Calculated properties

CsAlO2 [Fd-3m], +1% biaxial strain in the (001) plane by HSE06@PBE -> calculated band gap 6.13 eV
strontium magnesium tungstate [I4/m] by HSE06@PBE -> calculated band gap 4.93 eV; vs experimental value: optical gap 3.6 eV (onset of absorption, approximate)
Mn$_{3}$Cd$_{2}$MgTe$_{6}$ [P4/mmm], at 3 GPa by DFT-LDA -> calculated band gap 0.00 eV
K$_{5}$Cl$_{3}$Br$_{2}$ [R$\bar{3}$m] by WC -> calculated band gap 4.75 eV
ReMo$_{3}$S$_{4}$Se$_{4}$ [P3m1], -1% biaxial strain in the (0001) plane by PBE+D3(BJ) -> calculated band gap 0.00 eV
barium aluminum tantalate [Fm$\bar{3}$m] by HSE06@PBE -> calculated band gap 5.37 eV
Ge$_{2}$Sc$_{2}$Te$_{5}$ [Cm] by B3LYP -> calculated band gap 1.79 eV
CdZnS2 [P-4m2], on the lattice of CdZnSe2 by PBE0 -> calculated band gap 2.61 eV
Pb$_{2}$Co$_{3}$S$_{2}$ [R$\bar{3}$m] by DFT-LDA -> calculated band gap 0.00 eV
HfSiC$_{2}$ [P3m1], +3% biaxial strain in the (0001) plane by GLLB-SC -> calculated band gap 1.67 eV
L12 InAg$_{3}$, +1.5% biaxial strain in the (110) plane by RPBE -> calculated band gap 0.00 eV
aluminum tantalate [P$\bar{4}$m2] by optB88-vdW -> calculated band gap 3.08 eV